Q: What does HSE06 give for a Ni(Hf) center in baddeleyite-type HfO₂ (charge +2, spin 1, about C1 symmetry, nucleus: O with 3 Hf at 2.14 to 2.20 Å, 2.58 Å from the atom with the most spin) (remark: a lower, rearranged state exists)?
A: The net p spin on the atom (in its PAW sphere) is 0.638 electrons.